{"compound": "La4AuBr5 (lanthanum gold bromide)", "space_group": "C2/m", "system": "(010)-oriented surface, thickness t = 8.1 Å", "method": "HSEsol", "electron work function [eV]": 2.93}
{"compound": "CsKSb3 (cesium potassium antimonide)", "space_group": "Fmmm", "system": "V_K (q = 0), 30-atom simulation cell", "method": "GAM", "remark": "doubtful", "net spin magnetization integrated over the cell [μ_B]": 0.000, "largest atomic spin magnetic moment [μ_B]": 0.000}
{"compound": "Ru3B (ruthenium boride)", "space_group": "Cmcm", "system": "(110)-oriented surface, thickness t = 5.3 Å", "method": "HSE06", "computed bandgap energy [eV]": 0.00}
{"compound": "Li3VS3Se", "space_group": "R3m", "method": "r2SCAN", "strong-absorption edge at α = 10 × 10⁴ cm⁻¹ [eV]": 2.458, "reflectance (589 nm) [%]": 18.69, "n at 589 nm": 2.523, "extinction coefficient k at 589 nm": 0.000, "n at 193 nm": 1.355, "extinction coefficient k at 193 nm": 0.106}